First-principles data

When RhOsSc2 (space group #225) is calculated with r2SCAN, the computed band gap is 0.00 eV.

When La6CTe5 (space group #12) is calculated with HSE06, the computed band gap is 0.00 eV.